When Ca2PtO4 [Pbam] (temperature: 300) is calculated with Boltzmann equation in PET-MAD, on a structure that the potential relaxed and DFT didn't, the mean lattice thermal conductivity at 300 K by the Boltzmann equation in a learned potential is 16.03 W/(m K), the lattice thermal conductivity in its best direction at 300 K by the Boltzmann equation in a learned potential is 29.03 W/(m K), the lattice thermal conductivity in its worst direction at 300 K by the Boltzmann equation in a learned potential is 7.79 W/(m K), the ratio of the best direction's lattice thermal conductivity to the worst's at 300 K by the Boltzmann equation in a learned potential is 3.72, the mean lattice thermal conductivity with one isotope of each element at 300 K by the Boltzmann equation in a learned potential is 16.20 W/(m K) and the mean width of the phonons, as a share of their frequency, at 300 K by the Boltzmann equation in a learned potential is 1.20 %.
We ran Boltzmann equation in PET-MAD, on a structure that the potential relaxed and DFT didn't on BaPtO3 [P63cm] (temperature: 300) and found that its mean lattice thermal conductivity at 300 K by the Boltzmann equation in a learned potential is 10.41 W/(m K), its lattice thermal conductivity in its best direction at 300 K by the Boltzmann equation in a learned potential is 26.46 W/(m K), its lattice thermal conductivity in its worst direction at 300 K by the Boltzmann equation in a learned potential is 2.38 W/(m K), its ratio of the best direction's lattice thermal conductivity to the worst's at 300 K by the Boltzmann equation in a learned potential is 11.10, its mean lattice thermal conductivity with one isotope of each element at 300 K by the Boltzmann equation in a learned potential is 10.78 W/(m K) and its mean width of the phonons, as a share of their frequency, at 300 K by the Boltzmann equation in a learned potential is 1.10 %.